Simulation summary

At the HSE06 on r²SCAN geometries level, an O atom (bonded to 1 In, 1 Ga and 1 Zn; 2.98 Å from the defect) at an O vacancy (charge +2; the missing O was bonded to 3 Ga and 1 Zn; nearest metals Ga at 2.1 Å, Zn at 2.3 Å, Ga at 2.4 Å, Ga at 2.4 Å and Ga at 3.1 Å) in a-InGaZnO4 at a low density of 5.53 g/cm³ (remark: such values missed their lab check; a learned potential made the glass) shows an electric quadrupole coupling constant C_Q of the O-17 nucleus of 6.00 MHz.